{"compound": "N on O's site in amorphous In-Ga-Zn oxide (In:Ga:Zn = 2:3:1)", "system": "at an O site originally bonded to Ga at 1.91 Å, Zn at 1.95 Å, Zn at 1.98 Å, In at 2.20 Å", "method": "HISS", "remark": "a learned potential made the glass; not checked against measurements, and a related check on crystals missed; a single hole may be bound too weakly; one site in one model; includes a lasting rearrangement of the glass", "E_CBM - E(+/0) [eV]": 1.31, "E(+/0) - E_VBM [eV]": 2.35}